First-principles data

crystal & symmetry & method & result & experimental value \\
\hline
rhombohedral La$_2$Se$_3$ & R$\bar{3}$c & HSE & density 5.112 g/cm³; mean distance to the nearest neighbour 2.980 Å; lattice constant a 7.620 Å; lattice constant c 19.95 Å; mean distance from the Se site to its 4 nearest neighbours 3.014 Å & La2Se3 (cubic, I-43d): density 6.15 g/cm³ (theoretical density) \\
orthorhombic Cr$_2$InB$_2$ & Cmmm & SevenNet-l3i5 (machine-learned potential) & bulk modulus 169 GPa & - \\